First-principles data

| Crystal | Space group | System | Functional | Remark | Result |
|---|---|---|---|---|---|
| orthorhombic Sb2Se3 | Pnma | P on Sb's site, site 4c at 0.03 0.25 0.17 | DD-RSH-CAM | further charges may be stable | (2+/0) defect level above the top of the valence band 0.33 eV; (2+/0) defect level below the bottom of the conduction band 1.06 eV; (0/2−) defect level above the top of the valence band 1.35 eV; (0/2−) defect level below the bottom of the conduction band 0.04 eV |
| Tl2PbSe2O8 | No. 166 | (11-20) facet, outermost layer 2 O, subsurface Tl2PbSe2O4 | r2SCAN+rVV10 | - | specific surface energy 0.4 J/m² |
| Ti5Ge2.25Si0.75 | P63/mcm | random alloy | DFT (r2SCAN) | - | mixing enthalpy -0.3 meV per atom; ΔH_mix/[x(1 − x)] -0.005 eV per shared site; volumetric mass density 5.55 g/cm3; unit-cell volume increase over the Vegard value 0.0 % |
| Cu4Y3Ge4 | No. 71 | (001) facet, outermost layer Y, subsurface 2 Cu | DFT (r2SCAN) | - | work function φ 2.8 eV |
| AgV2(P2O7)2 | P-1 | (01-1) surface, ending in O over Ag, P and O and, on the other side, ending in O over P and O | DFT (r2SCAN) | - | averaged surface energy E_surf 0.73 J/m²; mean tensile surface stress averaged over in-plane directions 0.3 N/m |
| 2H-AlCuO2 | - | Mg_Al, at the chemical potential limit most favorable to the defect | r2SCAN with HSE06 band edges | further charges may be stable | charge-state -1 formation energy (EF at the VB maximum) 1.31 eV |
| ordered ZnSiAs1.5P0.5 | No. 5 | Si_Zn, at the chemical potential limit most favorable to the defect | r2SCAN with HSE06 band edges | - | ΔHf (EF = E_VBM + Eg/2) 1.52 eV |
| InAsS3 | Cmc21 | In on As's site, in the growth that favours it most | r2SCAN+rVV10 with HSE06 band edges | further charges may be stable; Its formation energy is below zero at every Fermi level, so either the crystal takes up this defect in bulk, or a competing phase that would limit it isn't listed | ΔHf (EF = E_VBM + Eg/2) -0.15 eV |